Simulation summary

a-InGaZnO4, In atom (neighbours O at 2.08, 2.16, 2.17, 2.20, 2.25 and 2.32 Å; nearest metal Ga at 2.97 Å; 4.4 Å from the defect) at an O vacancy holding two H (charge +1; as two H on metals; the missing O was bonded to 2 In, 1 Ga and 1 Zn; nearest metals Ga at 2.1 Å, In at 2.2 Å, Zn at 2.3 Å, In at 2.5 Å and Zn at 3.2 Å) | LAK on r²SCAN geometries (remark: a learned potential made the glass; the structure isn't a minimum in HSE06; the isotropic part lacks core polarization; this form is never the stable one in HSE06) | isotropic ¹¹⁵In hyperfine coupling -39.7 MHz | principal ¹¹⁵In hyperfine value (smallest in size) -26.1 MHz | principal ¹¹⁵In hyperfine value (middle in size) -45.8 MHz | principal ¹¹⁵In hyperfine value (largest in size) -47.4 MHz
an O vacancy holding one H in amorphous In-Ga-Zn oxide (In:Ga:Zn = 5:1:6), charge -1, with H bonded to In at 1.80 Å, In at 2.05 Å, and 2.25 Å from the nearest O | r2SCAN (remark: a learned potential made the glass; this method's wavenumbers just missed their lab check) | highest harmonic wavenumber of H 1601 cm-1 | Bader charge of H -0.46 e
dissociative electron capture by gaseous SiHBrI2 to give SiHI2 + Br⁻ | CCSD(T)//ωB97X-D3(BJ) (remark: not checked against measurements) | thermochemical threshold energy at 0 K 0.45 eV
monolayer MoS2, after replacing 2.9 S per nm² by Cl, reaction S(surface) + 1/2 Cl2(g) → Cl(surface) + 1/2 S2(g), 1.40 nm² cell | RPBE//r²SCAN+rVV10 (remark: not checked against measurements) | mean reaction energy (from zero up to this coverage) 1.61 eV
first transition state in the aqueous cleavage of the Si-Cl bond of Si(SiH3)3-Cl (a cluster model of silicon after a halogen's etch) by HF, 3 further explicit waters, etchant at 1 mol/L, associative path; at this point: Si-F forms | B3LYP-D4/C-PCM | Si-Cl distance (bond to the leaving group) 2.202 Å | magnitude of the imaginary frequency 108 cm-1 | Si-F distance (forming bond) 2.418 Å | angle between the forming bond and the bond to the leaving group 175 degrees
the gas-phase reaction Hf(nPr)(OMe)3 → Hf(OMe)3 + nPr | ωB97M-V//PBE0-D3(BJ) (remark: not checked against measurements) | bond dissociation enthalpy at 298 K 304.5 kJ/mol | Gibbs energy of reaction at 298 K and 1 bar 240 kJ/mol | Gibbs energy of reaction at 500 K and 1 bar 194 kJ/mol | Gibbs energy of reaction at 700 K and 1 bar 147 kJ/mol
an isolated pair of neutral Ca and Ta atoms, lowest electronic state found, relative to the separate atoms | scalar-relativistic MP2 (remark: not checked against measurements; lacks spin-orbit coupling, which matters here) | interaction energy (1.6 Å apart) 10.54 eV | interaction energy (1.8 Å apart) 4.562 eV | interaction energy (2 Å apart) 1.969 eV | interaction energy (2.4 Å apart) 0.265 eV
elemental silicon, substitutional Pd impurity, charge +1, spin 1/2, about C3v symmetry, nucleus: Si with 4 Si at 2.35 to 2.37 Å, 7.83 Å from the atom with the most spin, mean of 3 alike | PBEsol on HSE06 geometries (remark: the isotropic part lacks core polarization) | isotropic ²⁹Si hyperfine coupling a -7.70 MHz | axial ²⁹Si hyperfine coupling b (A∥ = a + 2b) -1.70 MHz